r2SCAN + harmonic transition-state theory predicts that a threefold-coordinated Si atom with one dangling bond and three O neighbours, near the interface between SiO<sub>2</sub> and Si<sub>0.75</sub>Ge<sub>0.25</sub>(001) strained to the Si lattice (3.6 Å into the amorphous SiO2 from interface 2, total charge 0, reaction: Si• + H2O → Si-OH + H) (remark: one path at one site in one model; the bonds that change differ from those named; the released atom ends up bonded, not free; more than one step, with one saddle converged; only H's modes are counted; no tunnelling; not checked against measurements) has a ratio of reverse rate constants for H and D, k<sub>r</sub>(H)/k<sub>r</sub>(D), at 125 °C of 4.0 and a ratio of reverse rate constants for H and D, k<sub>r</sub>(H)/k<sub>r</sub>(D), at 400 °C of 2.2.
r2SCAN + harmonic transition-state theory predicts that a threefold As with two Ga and one As neighbour, carrying a dangling bond, near the interface of Al<sub>2</sub>O<sub>3</sub> on As-terminated GaAs(001) (1.6 Å into the GaAs from interface 2, the lower As-terminated (001) face of GaAs against Al2O3, total charge +1, reaction: As-H + H in a bond of the channel → bare As + H2) (remark: one path at one site in one model; a route with other bond changes is lower; the bonds that change differ from those named; an end point may not be fully relaxed; the path dips below its end; only H's modes are counted, with one too many at the saddle; no tunnelling; not checked against measurements) has a ratio of reverse rate constants for H and D, k<sub>r</sub>(H)/k<sub>r</sub>(D), at 125 °C of 2.1 and a ratio of reverse rate constants for H and D, k<sub>r</sub>(H)/k<sub>r</sub>(D), at 400 °C of 1.6.